Simulation summary

Calculations on an added P atom (bonded to 4 Si at 2.33 to 2.37 Å; 3.2 Å into the Si0.75Ge0.25 from the Si0.75Ge0.25/SiO2 interface at the channel's upper face) at P on Si's site with added H (charge 0; 1.9 Å into the Si0.75Ge0.25 from the Si0.75Ge0.25/SiO2 interface at the channel's upper face) in a stack of HfO2/SiO2 gate stack on Si0.75Ge0.25(001) biaxially strained to Si with HSE06 ΔSCF (remark: atoms' shifts narrowly missed their lab check; one small model of the interface; the alloy is an ordered stand-in) yield a core-level P 2p3/2 binding energy (from the valence band maximum of Si0.75Ge0.25, calibrated to one measured line) of 129.56 eV.

Calculations on a surface P atom (bonded to 3 In, and to Zn of the adsorbate; 0.3 Å below the adsorbate-free surface's top heavy atom) beside the adsorbed product of the step ZnEt2 → ZnEt* + Et* on InP(110) (clean surface) (adsorbate coverage of 0.68 per nm²) with PBEsol ΔSCF on r²SCAN+rVV10 geometries (remark: its lab check passed, but had no case like this; the product may have lower forms) yield a core-level P 2p3/2 binding energy (from the vacuum level of the adsorbate-free surface, calibrated to one measured line) of 133.66 eV and a core-level P 2p3/2 binding-energy shift (relative to the substrate's own line) of 0.16 eV.